Calculated properties

silver scandium telluride (AgScTe₂) (R3m) was studied in r²SCAN+rVV10 and r²SCAN (remark: signs depend on the cell's orientation), where its piezoelectric modulus d15 equals 19.3 pC/N, its piezoelectric modulus d22 equals -6.7 pC/N, its piezoelectric modulus d31 equals 3.3 pC/N and its piezoelectric modulus d33 equals -4.2 pC/N.
Within r²SCAN, K2SO4 (Pnma) is found to have a constant-volume specific heat (Cv, 298 K) of 0.722 J/(g K).
Within r²SCAN, LaBN2 (P-1) (at 600 K) is found to have a phononic part of the thermal conductivity of 2.2 W/m-K, a kL (no isotope scattering) of 2.2 W/m-K, a phonon thermal conductivity κph in grains of size 100 nm of 1.8 W/m-K, a thermal diffusivity α (lattice only) of 0.79 mm²/s, a volumetric heat capacity at constant volume of 2.76 MJ/(m³ K) and an anharmonic phonon line width in % of frequency (heat-capacity-weighted average) of 2.7.
The B 1s core level of MnB4 (Pnnm) (reference: ZrB2, in space group 191) was studied in r²SCAN, where its binding energy relative to the Fermi level equals 188.27 eV, its chemical shift of the core level equals 0.37 eV, its initial-state component of the XPS chemical shift equals 0.31 eV and its final-state screening contribution to the chemical shift equals 0.06 eV.
HfZrO4 (P-1) (at 600 K) was studied in r²SCAN, where its κph ∥ a equals 4.9 W/m-K, its phonon thermal conductivity along b equals 5.5 W/m-K and its lattice thermal conductivity along [001] equals 4.5 W/m-K.
Electrons in Rb4H4Te2O10·10H2O (P-1) was studied in r²SCAN + spin-orbit coupling, where its (S²σ/τ)_max at T = 300 K equals 3.5 ×10¹⁰ W/(m K² s), its (S²σ/τ)_max at T = 600 K equals 8.3 ×10¹⁰ W/(m K² s) and its (S²σ/τ)_max at T = 900 K equals 12 ×10¹⁰ W/(m K² s).
ZrSeS (P2₁/m) (at 300 K) was studied in r²SCAN+rVV10, where its frequency at 50% cumulative lattice thermal conductivity equals 44 cm^-1 and its frequency at 90% cumulative lattice thermal conductivity equals 122 cm^-1.
hafnium germanide (Hf₂Ge) (I4/mcm) was studied in r²SCAN, where its αV/3 at 100 K equals 5.5 ×10⁻⁶ K⁻¹, its αV/3 at 200 K equals 7.2 ×10⁻⁶ K⁻¹, its αV/3 at 300 K equals 7.6 ×10⁻⁶ K⁻¹, its αV/3 at 400 K equals 7.8 ×10⁻⁶ K⁻¹, its αV/3 at 500 K equals 7.9 ×10⁻⁶ K⁻¹ and its αV/3 at 700 K equals 8.0 ×10⁻⁶ K⁻¹.